With r2SCAN, we obtain for an In atom (bonded to 5 O; to 6 O without the defect; 2.54 Å from the defect) at interstitial H (charge +1; as a hydroxyl; nearest metals Ga at 2.3 Å, In at 2.5 Å, In at 2.8 Å, In at 3.1 Å and Zn at 3.2 Å) in a-InGaZnO<sub>4</sub> obtained at a quenching rate of 3 K ps⁻¹ (remark: not checked against measurements; a learned potential made the glass; without the cell's charged background, about 0.2 eV higher per unit of positive charge; with the core hole its sign may differ) an initial-state In 1s binding-energy shift (relative to its element's mean in the defect-free film) of 0.29 eV and an initial-state In 1s binding-energy shift (relative to the same atom without the defect) of 0.16 eV.
With r2SCAN, we obtain for an In atom (bonded to 6 O; 3.64 Å from the defect) at an O vacancy holding one H (charge -1; as H on metal; the missing O was bonded to 2 In and 2 Zn; nearest metals In at 1.7 Å, Zn at 1.9 Å, Zn at 2.0 Å, Zn at 2.6 Å and Zn at 3.3 Å) in a-InGaZnO (In:Ga:Zn = 1:1:2) (remark: not checked against measurements; a learned potential made the glass; it may ionize in a larger cell; metals trap two of the electrons, and in HSE06 such forms are almost never as stable as charge +1; includes a lasting rearrangement of the glass; without the cell's charged background, about 0.2 eV higher per unit of positive charge; with the core hole its sign may differ) an initial-state In 1s binding-energy shift (relative to its element's mean in the defect-free film) of -0.07 eV and an initial-state In 1s binding-energy shift (relative to the same atom without the defect) of 0.10 eV.